Relaxed structures from a DFT study of OH adsorbed on Si-terminated NbSi2(10-12) precovered with 13.7 O per nm²

They can include metastable forms and reference structures, such as a clean host or a free molecule. Learned potentials proposed many of the starting structures, and made any amorphous part.

A slab (HNb27O22Si60), relaxed in rev-vdW-DF2 with the first 45 atoms held:
110
Lattice="14.3393 0 0 -4.658 10.7008 0 0 0 22.5" pbc="T T F"
Si 10.837 1.617 6
Si 6.56 2.243 6.037
Si -0.275 5.184 6
Si 9.787 5.81 6.037
Si 2.952 8.751 6
Si -1.325 9.377 6.037
Si 13.782 0.504 6.487
Si 2.67 4.071 6.487
Si 5.897 7.638 6.487
Nb 8.364 0.541 6.881
Si 4.105 1.081 6.863
Nb 11.592 4.108 6.881
Si 7.332 4.648 6.863
Nb 0.479 7.674 6.881
Si 10.559 8.215 6.863
Nb 0.284 2.986 7.313
Nb 3.511 6.553 7.313
Nb 6.738 10.12 7.313
Nb 1.702 0.082 7.744
Nb 4.929 3.648 7.744
Nb 8.156 7.215 7.744
Si 9.119 3.031 7.763
Si -1.993 6.598 7.763
Si 1.234 10.165 7.763
Si 12.238 1.901 8.138
Si 1.126 5.468 8.138
Si 4.353 9.035 8.138
Si 6.803 2.023 8.588
Si 2.526 2.649 8.626
Si 10.03 5.59 8.588
Si 5.753 6.216 8.626
Si -1.082 9.157 8.588
Si 8.981 9.783 8.626
Si 9.748 0.911 9.076
Si -1.364 4.478 9.076
Si 1.863 8.045 9.076
Nb 4.331 0.947 9.47
Si 0.071 1.487 9.451
Nb 7.558 4.514 9.47
Si 3.298 5.054 9.451
Nb 10.785 8.081 9.47
Si 6.525 8.621 9.451
Nb 10.589 3.393 9.901
Nb -0.523 6.96 9.901
Nb 2.704 10.526 9.901
Si 5.064 3.446 10.303
Nb 0.883 4.049 10.289
Nb 4.086 7.637 10.322
Si -2.786 10.593 10.309
Si 8.328 7.023 10.384
Nb 12.003 0.49 10.451
Si 8.143 2.308 10.656
Si 11.445 5.85 10.725
Si 0.366 9.434 10.699
Si 12.925 3.057 11.124
Si 1.702 6.545 11.229
Si 9.309 9.566 11.237
Si 2.777 2.485 11.259
Si 5.956 6.071 11.26
Si 4.867 10.077 11.298
Si -2.116 8.432 11.539
Si 5.684 1.232 11.601
Si 8.962 4.83 11.68
Si 10.16 1.812 11.892
Nb 0.453 1.375 12.031
Nb 3.566 4.883 12.027
Si -0.818 5.406 11.977
Nb 6.788 8.477 12.056
Si 2.393 9.128 12.091
Nb 3.385 0.162 12.394
Nb 6.543 3.794 12.375
Nb 9.935 7.265 12.642
Nb 7.872 0.953 12.828
Nb 11.144 4.197 12.814
Nb -0.021 8.044 12.952
Si 12.129 0.765 13.176
O 4.801 3.687 13.45
O 7.968 7.265 13.398
Si -4.205 9.869 13.54
O 1.697 0.256 13.587
O 3.609 6.522 13.722
O 0.423 3.032 13.75
Si 1.921 6.574 13.792
O 13.625 0.329 13.853
O 12.243 2.337 13.918
Si 1.879 3.947 13.896
O 11.162 6.117 13.887
Si 4.966 7.528 13.889
Si 4.013 2.308 14.019
O 7.61 2.717 14.027
Si 7.109 5.942 13.983
O -0.07 9.878 13.975
O 6.543 10.307 14
Si 4.847 10.236 14.058
Si 5.781 0.318 14.196
Si 8.674 3.934 14.2
Si -1.544 6.027 14.193
O 10.177 8.5 14.336
O 10.191 3.627 14.539
O -0.88 7.378 14.731
Si -0.887 3.072 14.798
O 1.47 5.303 14.784
O 4.492 8.818 14.828
O 2.748 2.922 14.874
O 5.882 6.559 14.869
O -1.375 4.613 15.033
O 5.046 1.532 15.061
O 8.117 5.193 15.072
O -0.583 2.431 16.243
H -0.01 1.651 16.305

A slab (HNb27O22Si60), relaxed in rev-vdW-DF2 with the first 45 atoms held:
110
Lattice="14.3393 0 0 -4.658 10.7008 0 0 0 22.5" pbc="T T F"
Si 10.837 1.617 6
Si 6.56 2.243 6.037
Si -0.275 5.184 6
Si 9.787 5.81 6.037
Si 2.952 8.751 6
Si -1.325 9.377 6.037
Si 13.782 0.504 6.487
Si 2.67 4.071 6.487
Si 5.897 7.638 6.487
Nb 8.364 0.541 6.881
Si 4.105 1.081 6.863
Nb 11.592 4.108 6.881
Si 7.332 4.648 6.863
Nb 0.479 7.674 6.881
Si 10.559 8.215 6.863
Nb 0.284 2.986 7.313
Nb 3.511 6.553 7.313
Nb 6.738 10.12 7.313
Nb 1.702 0.082 7.744
Nb 4.929 3.648 7.744
Nb 8.156 7.215 7.744
Si 9.119 3.031 7.763
Si -1.993 6.598 7.763
Si 1.234 10.165 7.763
Si 12.238 1.901 8.138
Si 1.126 5.468 8.138
Si 4.353 9.035 8.138
Si 6.803 2.023 8.588
Si 2.526 2.649 8.626
Si 10.03 5.59 8.588
Si 5.753 6.216 8.626
Si -1.082 9.157 8.588
Si 8.981 9.783 8.626
Si 9.748 0.911 9.076
Si -1.364 4.478 9.076
Si 1.863 8.045 9.076
Nb 4.331 0.947 9.47
Si 0.071 1.487 9.451
Nb 7.558 4.514 9.47
Si 3.298 5.054 9.451
Nb 10.785 8.081 9.47
Si 6.525 8.621 9.451
Nb 10.589 3.393 9.901
Nb -0.523 6.96 9.901
Nb 2.704 10.526 9.901
Nb 11.978 0.499 10.332
Si 5.059 3.44 10.319
Nb 0.872 4.024 10.299
Si 8.283 7.002 10.306
Nb 4.093 7.611 10.309
Si -2.838 10.58 10.313
Si 8.269 2.327 10.679
Si 11.47 5.854 10.716
Si 0.296 9.453 10.697
Si 12.829 2.998 11.221
Si 1.706 6.475 11.223
Si 2.75 2.475 11.292
Si 5.967 6.04 11.28
Si 9.2 9.624 11.279
Si 4.934 10.103 11.255
Si 5.741 1.217 11.645
Si 8.988 4.809 11.58
Si -2.162 8.326 11.663
Si 2.374 8.868 11.897
Nb 0.343 1.313 12.044
Nb 3.57 4.857 12.039
Si -0.714 5.481 11.967
Nb 6.807 8.433 12.037
Si 10.363 2.026 12.117
Nb 3.33 0.175 12.376
Nb 6.598 3.746 12.372
Nb 9.762 7.328 12.369
Nb 7.993 0.994 12.883
Nb 0.064 8.005 12.899
Nb 11.256 4.463 12.953
O 8.015 7.247 13.446
O 1.56 0.142 13.466
O 4.812 3.696 13.46
O 0.336 2.927 13.835
O 3.618 6.482 13.774
O 6.812 10.082 13.767
Si 12.87 0.354 13.895
O 7.855 2.736 13.949
Si 1.762 3.876 13.911
Si 1.922 6.513 13.855
Si 5.016 7.466 13.895
Si 5.132 10.174 13.898
Si 3.973 2.353 14.004
Si 8.971 3.97 14.023
Si 7.197 5.879 14.017
O 10.874 6.301 14.006
Si -3.931 9.48 13.967
O -0.236 9.786 14.022
Si 5.492 0.307 14.08
Si -2.329 7.439 14.267
O 2.367 10.607 14.33
O 12.385 4.128 14.5
O -0.815 7.162 14.637
O 1.434 5.241 14.824
O 4.628 8.838 14.753
O 9.112 9.99 14.803
O 2.71 2.911 14.876
O 5.94 6.489 14.877
O 5.014 1.55 15.029
O 12.591 1.577 14.967
Si -0.926 2.984 14.991
O 8.294 5.117 15.013
O -2.952 8.711 15.064
O -0.309 3.232 16.465
H 0.118 4.088 16.64

A slab (HNb27O22Si60), relaxed in rev-vdW-DF2 with the first 45 atoms held:
110
Lattice="14.3393 0 0 -4.658 10.7008 0 0 0 22.5" pbc="T T F"
Si 10.837 1.617 6
Si 6.56 2.243 6.037
Si -0.275 5.184 6
Si 9.787 5.81 6.037
Si 2.952 8.751 6
Si -1.325 9.377 6.037
Si 13.782 0.504 6.487
Si 2.67 4.071 6.487
Si 5.897 7.638 6.487
Nb 8.364 0.541 6.881
Si 4.105 1.081 6.863
Nb 11.592 4.108 6.881
Si 7.332 4.648 6.863
Nb 0.479 7.674 6.881
Si 10.559 8.215 6.863
Nb 0.284 2.986 7.313
Nb 3.511 6.553 7.313
Nb 6.738 10.12 7.313
Nb 1.702 0.082 7.744
Nb 4.929 3.648 7.744
Nb 8.156 7.215 7.744
Si 9.119 3.031 7.763
Si -1.993 6.598 7.763
Si 1.234 10.165 7.763
Si 12.238 1.901 8.138
Si 1.126 5.468 8.138
Si 4.353 9.035 8.138
Si 6.803 2.023 8.588
Si 2.526 2.649 8.626
Si 10.03 5.59 8.588
Si 5.753 6.216 8.626
Si -1.082 9.157 8.588
Si 8.981 9.783 8.626
Si 9.748 0.911 9.076
Si -1.364 4.478 9.076
Si 1.863 8.045 9.076
Nb 4.331 0.947 9.47
Si 0.071 1.487 9.451
Nb 7.558 4.514 9.47
Si 3.298 5.054 9.451
Nb 10.785 8.081 9.47
Si 6.525 8.621 9.451
Nb 10.589 3.393 9.901
Nb -0.523 6.96 9.901
Nb 2.704 10.526 9.901
Si 5.066 3.451 10.309
Nb 0.883 4.05 10.294
Nb 4.088 7.621 10.305
Si -2.794 10.594 10.302
Nb 11.999 0.506 10.43
Si 8.327 7.019 10.38
Si 8.167 2.301 10.66
Si 11.44 5.844 10.723
Si 0.362 9.431 10.708
Si 12.916 3.063 11.138
Si 1.709 6.558 11.224
Si 9.294 9.58 11.236
Si 4.9 10.079 11.231
Si 2.783 2.493 11.258
Si 5.964 6.062 11.27
Si -2.116 8.434 11.524
Si 8.942 4.857 11.634
Si 5.709 1.215 11.653
Nb 0.443 1.391 12.026
Si 10.154 1.883 11.97
Nb 3.563 4.895 12.023
Si -0.822 5.425 11.991
Si 2.402 9.052 12.049
Nb 6.797 8.481 12.072
Nb 3.363 0.169 12.384
Nb 6.572 3.76 12.371
Nb 9.932 7.283 12.637
Nb 11.122 4.236 12.761
Nb 7.904 0.89 12.875
Nb -0.047 8.038 12.958
Si 12.116 0.829 13.197
O 7.989 7.221 13.391
O 4.793 3.721 13.46
Si -4.231 9.907 13.541
O 1.69 0.275 13.573
O 0.336 3.085 13.734
O 3.635 6.503 13.747
O 13.638 0.42 13.828
Si 1.793 4.001 13.841
Si 1.944 6.61 13.78
Si 4.962 10.014 13.844
O 11.108 6.104 13.931
Si 5.038 7.44 13.939
O 6.644 10.225 13.932
Si 3.92 2.393 13.98
O 7.759 2.729 13.956
Si 7.22 5.836 13.984
O -0.193 9.855 14.034
O 12.128 2.362 14.071
Si 8.969 3.851 14.123
Si -1.591 6.025 14.21
Si 5.523 0.362 14.291
O 10.157 8.537 14.332
O 7.039 0.138 14.671
O -0.902 7.37 14.732
O 2.641 2.973 14.832
Si -0.924 3.091 14.841
O 1.427 5.35 14.755
O 5.971 6.44 14.868
O 4.588 8.754 14.856
O 8.321 5.107 14.996
O 4.856 1.605 15.102
O -1.426 4.63 15.085
O -0.544 2.393 16.242
H 0.368 2.095 16.391

A slab (Nb27O21Si60), relaxed in rev-vdW-DF2 with the first 45 atoms held:
108
Lattice="14.3393 0 0 -4.658 10.7008 0 0 0 22.5" pbc="T T F"
Si 10.837 1.617 6
Si 6.56 2.243 6.037
Si -0.275 5.184 6
Si 9.787 5.81 6.037
Si 2.952 8.751 6
Si -1.325 9.377 6.037
Si 13.782 0.504 6.487
Si 2.67 4.071 6.487
Si 5.897 7.638 6.487
Nb 8.364 0.541 6.881
Si 4.105 1.081 6.863
Nb 11.592 4.108 6.881
Si 7.332 4.648 6.863
Nb 0.479 7.674 6.881
Si 10.559 8.215 6.863
Nb 0.284 2.986 7.313
Nb 3.511 6.553 7.313
Nb 6.738 10.12 7.313
Nb 1.702 0.082 7.744
Nb 4.929 3.648 7.744
Nb 8.156 7.215 7.744
Si 9.119 3.031 7.763
Si -1.993 6.598 7.763
Si 1.234 10.165 7.763
Si 12.238 1.901 8.138
Si 1.126 5.468 8.138
Si 4.353 9.035 8.138
Si 6.803 2.023 8.588
Si 2.526 2.649 8.626
Si 10.03 5.59 8.588
Si 5.753 6.216 8.626
Si -1.082 9.157 8.588
Si 8.981 9.783 8.626
Si 9.748 0.911 9.076
Si -1.364 4.478 9.076
Si 1.863 8.045 9.076
Nb 4.331 0.947 9.47
Si 0.071 1.487 9.451
Nb 7.558 4.514 9.47
Si 3.298 5.054 9.451
Nb 10.785 8.081 9.47
Si 6.525 8.621 9.451
Nb 10.589 3.393 9.901
Nb -0.523 6.96 9.901
Nb 2.704 10.526 9.901
Si 5.058 3.444 10.302
Nb 0.888 4.048 10.295
Nb 4.088 7.638 10.323
Si -2.792 10.597 10.309
Nb 11.995 0.501 10.449
Si 8.319 7.023 10.38
Si 8.138 2.306 10.656
Si 11.431 5.822 10.733
Si 0.365 9.431 10.7
Si 12.922 3.065 11.12
Si 1.704 6.554 11.223
Si 9.306 9.58 11.236
Si 2.782 2.485 11.259
Si 5.957 6.061 11.251
Si 4.854 10.073 11.29
Si -2.107 8.436 11.527
Si 5.684 1.228 11.6
Si 9 4.82 11.718
Si 10.143 1.856 11.904
Nb 0.453 1.391 12.041
Nb 3.559 4.888 12.018
Si -0.824 5.441 11.96
Nb 6.771 8.478 12.054
Si 2.387 9.126 12.094
Nb 3.373 0.166 12.391
Nb 6.546 3.786 12.365
Nb 9.891 7.31 12.62
Nb 7.871 0.944 12.828
Nb 11.252 4.134 12.956
Nb -0.034 8.039 12.954
Si 12.126 0.71 13.135
O 4.805 3.698 13.442
O 7.949 7.282 13.401
O 1.702 0.253 13.596
Si -4.2 9.876 13.562
O 0.392 2.982 13.659
O 3.582 6.492 13.733
O 13.607 0.296 13.843
O 12.199 2.273 13.811
O 11.11 6.136 13.826
Si 1.891 6.529 13.775
Si 1.799 3.9 13.855
Si 4.946 7.493 13.887
O 6.537 10.23 13.933
Si 4.004 2.33 14.009
O 7.637 2.739 13.998
Si 7.122 5.931 13.961
O -0.075 9.881 13.975
Si 4.84 10.205 14.046
Si 5.771 0.326 14.199
Si 8.746 3.914 14.215
Si -1.585 6.08 14.155
O 10.174 8.492 14.332
O 10.222 3.571 14.668
O -1.548 4.537 14.728
O 1.397 5.263 14.746
O 2.729 2.935 14.841
O 5.877 6.518 14.845
O -0.911 7.393 14.757
O 4.483 8.789 14.82
O 5.03 1.545 15.05
Si -0.907 2.906 15.008
O 8.146 5.191 15.034
